First-principles data

| Crystal | Symmetry | Case | Functional | Surface energy [J/m²] |
|---|---|---|---|---|
| Mg2ZnN2 | P63/mmc | (10-10) slab | r²SCAN | 1.4 |